Calculated properties

crystal  functional  remark  migration barrier of the Ru vacancy [eV]  migration barrier of the Ru self-interstitial [eV]
bulk self-diffusion of ruthenium  RPBE+D4  the same calculation in r2SCAN missed its lab check  2.37  0.17